CuCo$_2$InTe$_4$ [I$\bar{4}$2m] / hybrid DFT (HSE06) / computed E$_g$^dir: 2.09 eV
Ag$_2$PdCl$_6$ [P312] / hybrid DFT (HSE06) / computed E$_g$^dir: 1.03 eV
Ba$_2$SrY$_4$O$_9$ [R3] / hybrid DFT (HSE06) / computed E$_g$^dir: 5.24 eV
NaAlPoTe [I2$_1$2$_1$2$_1$] / HSEsol / computed E$_g$^dir: 2.35 eV / D$_{calc}$: 4.69 g/cm3 / energy above the convex hull of competing phases: 26 meV/atom
orthorhombic Ge1 Li1 O4 Y1 [Pnma] / hybrid DFT (HSE06) / computed E$_g$^dir: 5.78 eV / D$_{calc}$: 4.33 g/cm3 / energy above the convex hull of competing phases: 12 meV/atom
CsBa$_2$InPa$_2$O$_9$ [P3m1] / hybrid DFT (HSE06) / computed E$_g$^dir: 5.06 eV
AgGaSiSe$_4$ [I$\bar{4}$] / hybrid DFT (HSE06) / computed E$_g$^dir: 2.86 eV
NaLiLu$_2$O$_4$ [I$\bar{4}$m2] / hybrid DFT (HSE06) / computed E$_g$^dir: 5.71 eV / D$_{calc}$: 7.41 g/cm3 / energy above the convex hull of competing phases: 24 meV/atom
NaMnFeH$_7$ [R3m] / DFT (PBE) / computed E$_g$^dir: 1.18 eV
PbAlSnBr$_7$ [P3] / hybrid DFT (HSE06) / computed E$_g$^dir: 3.35 eV
Ca$_2$Mo$_3$O$_8$ [R3m] / hybrid DFT (HSE06) / computed E$_g$^dir: 2.20 eV
Os$_3$Al$_2$Ge$_3$ [P$\bar{1}$] / hybrid DFT (HSE06) / computed E$_g$^dir: 0.65 eV
Ba$_2$Zn$_2$Te$_3$F$_2$ [I$\bar{4}$m2] / hybrid DFT (HSE06) / computed E$_g$^dir: 2.32 eV
Li2CeN2 [P-3m1] / DFT (PBE) / computed E$_g$^dir: 1.38 eV
BaSiB$_2$O$_6$ [P1] / hybrid DFT (HSE06) / computed E$_g$^dir: 7.70 eV
CrSnO$_4$ [C2/m] / r²SCAN+U / computed E$_g$^dir: 0.34 eV
BeCr2S4 [Fd-3m] / DFT (r2SCAN) / computed E$_g$^dir: 1.56 eV
TlLu3Sc4O12 [Pm] / hybrid DFT (HSE06) / computed E$_g$^dir: 3.90 eV / D$_{calc}$: 7.59 g/cm3
half-Heusler ZrRuTe / DFT (PBE) / computed E$_g$^dir: 0.98 eV
Re$_3$S$_4$Br [P$\bar{1}$] / hybrid DFT (HSE06) / computed E$_g$^dir: 1.89 eV
SmSI [Pmmn] / DFT (PBE) (remark: 4f levels left out) / computed E$_g$^dir: 2.81 eV
CdNiF$_5$ [P$\bar{1}$] / r²SCAN+U / computed E$_g$^dir: 1.55 eV
CdZnTe2 [R3m] / hybrid DFT (HSE06) / computed E$_g$^dir: 1.69 eV
Ba$_6$PtI$_{10}$ [P$\bar{1}$] / hybrid DFT (HSE06) / computed E$_g$^dir: 2.96 eV
tetragonal Ge1 Hg1 K2 O4 [I-4] / r²SCANh / computed E$_g$^dir: 2.82 eV / D$_{calc}$: 5.19 g/cm3 / energy above the convex hull of competing phases: 27 meV/atom
TiV$_2$Cl$_6$ [P$\bar{3}$1c] / r²SCAN+U+rVV10 / computed E$_g$^dir: 1.94 eV
NiMnI$_2$ [P3m1] / hybrid DFT (HSE06) / computed E$_g$^dir: 2.01 eV
KPtTlH$_6$ [F$\bar{4}$3m] / hybrid DFT (HSE06) / computed E$_g$^dir: 3.42 eV
I-AuBr [I4$_1$/amd] / hybrid DFT (HSE06) / computed E$_g$^dir: 2.62 eV
KAsSeS [Cc] / hybrid DFT (HSE06) / computed E$_g$^dir: 2.17 eV
LaO2 [Pa-3] / DFT (PBE) / computed E$_g$^dir: 0.60 eV
ZnGa$_2$SnAs$_4$ [I$\bar{4}$] / hybrid DFT (HSE06) / computed E$_g$^dir: 0.88 eV